Computed values

Task: estimate the PBEsol+DMFT result for intermetallic Hf4Fe3Rh (Pmmm).
Answer: computed band gap 0.00 eV